First-principles data

Q: What does r2SCAN+rVV10 give for AgGaSi₂P₄ (No. 7)?
A: The G is 52 GPa and the Young's modulus is 132 GPa.

Task: estimate the r²SCAN result for Y3In3Sb2O14 (C2/m).
Answer: average volume per atom 13 Å³ per atom

Task: estimate the GGA-PBEsol result for ScMgGaAl₅ (No. 123).
Answer: G 46 GPa and Young's modulus 115 GPa

Task: estimate the r2SCAN+U result for ordered W₀.₅Mo₀.₅O₃ (No. 14).
Answer: static k value 107

Q: What does r²SCAN give for the (111̄) surface of ordered Ga₀.₅Al₀.₅P (No. 8)?
A: The surface formation energy is 0.8 J m-2.

Q: What does r2SCAN+rVV10 give for the (11-21) surface of InSnBi (P63/mmc)?
A: The surface formation energy is 0.5 J m-2.

Q: What does HSEsol give for Rh₂SiAs₂Te (No. 4)?
A: The enthalpy of formation is -0.7 eV atom⁻¹.

Task: estimate the anisotropic Eliashberg theory in r2SCAN result for Ti₅O₉ (No. 12) (spin-orbit: if heavy).
Answer: superconducting transition temperature from anisotropic Eliashberg theory in r2SCAN, including any correction for spin-orbit coupling 4.4 K

Q: What does r²SCAN give for the (0001) surface of Rh₃Sn₂Ge (No. 189)?
A: The surface formation energy is 1.4 J m-2.

Q: What does r²SCAN give for Re8RuOs (C2)?
A: The mass density is 20.39 g/cm3, the decomposition energy (negative if stable) is -3 meV/atom, the E_coh is 7.53 eV atom⁻¹ and the density of states at the Fermi level is 0.62 per eV per atom.

Q: What does r2SCAN, with independent particles give for Ti3P-type Ta₃Ge?
A: The film extinction coefficient at 193 nm is 2.22, the n_film(193 nm) is 2.20 and the layer thickness d (OD = 3, λ = 193 nm) is 47 nm.

Q: What does AMSET (on HSE06's bands) give for GeAs₄Se₈ (No. 216)?
A: The μ_n (photodiode) is 214.9 cm²/Vs and the μ_h (photodiode) is 45.0 cm²/Vs.

Q: What does GGA-PBEsol give for Ir₂Cu₃ (No. 166)?
A: The enthalpy of formation is 0.1 eV atom⁻¹.

Task: estimate the r²SCAN result for AgThNSe (No. 129).
Answer: total magnetic moment per atom 0.0 μB per atom

Task: estimate the HSE result for Be₇C₂N₂ (No. 227).
Answer: calculated minimum direct band gap 2.32 eV, mass density 2.61 g/cm3 and decomposition energy (negative if stable) 82 meV/atom

Task: estimate the GGA-PBEsol result for Zr₂Tc₂C₃ (No. 12).
Answer: total magnetic moment per atom 0.0 μB per atom